First-principles data

1. LaBiO4 [C2/c, monoclinic], +1% uniaxial strain along [010]: HSE theoretical E_gap 2.65 eV
2. AsOF [P21], +1% biaxial strain in the (010) plane, other dimensions held: PBEsol+D3(BJ) hole effective mass (harmonic mean over directions) 1.889 mₑ
3. CrFe2Si3 [Cmmm, orthorhombic]: HSE12s density of electronic states g(E) within roughly 0.2 eV on either side of the Fermi level 0.251 states/eV per atom, spin polarization near E_F 0.32 %, largest on-site spin moment 2.592 μB
4. SrCaS2O8 [R-3, rhombohedral], +1.6% uniaxial strain along [0001]: HSE06+BSE binding energy E_bind of the lowest momentum-direct exciton 1.141 eV, refractive index at 589 nm including excitonic effects 1.707